DFT results

1. hexagonal HfTe2 [No. 186], under 6 GPa: rVV10 density of electronic states g(E) within roughly 0.2 eV on either side of the Fermi level 0.331 states/eV per atom
2. HfTi2WN4 [Pmm2]: hybrid DFT (HSE06) density of electronic states g(E) within roughly 0.2 eV on either side of the Fermi level 0.279 states/eV per atom
3. orthorhombic AlCd4 [No. 71], at the lattice parameters of Mg4Al: DFT (PBEsol) density of electronic states g(E) within roughly 0.2 eV on either side of the Fermi level 0.353 states/eV per atom
4. ScTaAg8 [P4/m]: hybrid DFT (HSE06) density of electronic states g(E) within roughly 0.2 eV on either side of the Fermi level 0.265 states/eV per atom, Hill shear modulus 41.21 GPa, Young's modulus E in the Hill approximation 109.7 GPa, second-order elastic constant C11 145.6 GPa, second-order elastic constant C12 75.24 GPa, second-order elastic constant C13 99.60 GPa
5. cubic IrRuZrSc [No. 216]: revTPSS density of electronic states g(E) within roughly 0.2 eV on either side of the Fermi level 0.235 states/eV per atom
6. orthorhombic InTlS [No. 63], under biaxial strain of -2.4% in the (001) plane: r2SCAN+SOC density of electronic states g(E) within roughly 0.2 eV on either side of the Fermi level 0.185 states/eV per atom
7. AlB2-type VB2 [No. 191], +3% strain along the [0001] axis, no transverse cell relaxation: DFT (PBEsol) density of electronic states g(E) within roughly 0.2 eV on either side of the Fermi level 0.438 states/eV per atom, Fermi-surface average of v_F 4.650 10⁵ m/s, strain energy 10.22 meV atom⁻¹, uniaxial stress (tension positive) 14.17 GPa
8. orthorhombic WVTaSi6 [No. 42]: HSE12s density of electronic states g(E) within roughly 0.2 eV on either side of the Fermi level 0.247 states/eV per atom
9. orthorhombic Zn5V [No. 65]: DFT (PBEsol) density of electronic states g(E) within roughly 0.2 eV on either side of the Fermi level 0.450 states/eV per atom, Hill shear modulus 59.90 GPa, Young's modulus E in the Hill approximation 153.7 GPa, VRH Poisson's ratio 0.283, v_L (polycrystal) 5.068 km/s, polycrystalline transverse sound velocity 2.786 km/s
10. MoSiC2 [Pmn21]: DFT (LDA) density of electronic states g(E) within roughly 0.2 eV on either side of the Fermi level 0.621 states/eV per atom
11. hexagonal In3PdIr2Mg3 [No. 189]: WC density of electronic states g(E) within roughly 0.2 eV on either side of the Fermi level 0.425 states/eV per atom
12. TiSnTe4 [P3m1]: r2SCAN+rVV10 density of electronic states g(E) within roughly 0.2 eV on either side of the Fermi level 0.434 states/eV per atom
13. ZrAuBr6 [P-1]: HSE06+D3(BJ) density of electronic states g(E) within roughly 0.2 eV on either side of the Fermi level 0.507 states/eV per atom
14. orthorhombic NiTi [No. 51], at the lattice parameters of TiPd: r2SCAN+rVV10 density of electronic states g(E) within roughly 0.2 eV on either side of the Fermi level 1.130 states/eV per atom, Fermi-surface average of v_F 2.567 10⁵ m/s
15. orthorhombic ordered CsCo2Se1.5S0.5 [No. 38]: GAM density of electronic states g(E) within roughly 0.2 eV on either side of the Fermi level 0.787 states/eV per atom, spin polarisation of the electronic states near the Fermi level -85.04 %, largest local spin magnetic moment μ_spin 2.141 μ_B
16. orthorhombic CSi3 [No. 31]: DFT (r2SCAN) density of electronic states g(E) within roughly 0.2 eV on either side of the Fermi level 0.079 states/eV per atom